PET-OMAD-S (machine-learned potential) predicts that a neutral Ca interstitial in Ca6AgGa5 [Cmmm] (36-atom cell, from the pure elements) has a formation enthalpy of 1.7 eV. r²SCAN predicts that a neutral Zn-site vacancy in SrCaNiZn [#160] (28-atom cell, chemical potentials of the pure elements) has a formation enthalpy of 1.3 eV. TPSS predicts that a neutral Pt self-interstitial in Ca2Pt3PdSi4 [#21] (30-atom cell, chemical potentials of the pure elements) (remark: doubtful: it includes the strain energy of another functional's geometry) has a formation enthalpy of 1.3 eV. PBEsol predicts that a neutral Se-site vacancy (site 4 of 8) in Cu4Ga3AlSe8 [#1] (32-atom cell, chemical potentials of the pure elements) has a formation enthalpy of 2.9 eV.